First-principles data

Calculations on Ga_As near the Al$_{2}$O$_{3}$/cation-terminated In$_{0.5}$Ga$_{0.5}$As(001) interface (7.9 Å into the In0.5Ga0.5As from interface 2, the lower cation-terminated (001) face of In0.5Ga0.5As against Al2O3, at a site bonded to 2 Ga + 2 In) with HISS (remark: one site in one model; one charge is only metastable; not converged with the cell's size; the same calculation in HSE06 missed its lab check) yield an ε(+2/+1) − E$_{VBM}$, In$_{0.5}$Ga$_{0.5}$As of -0.31 eV.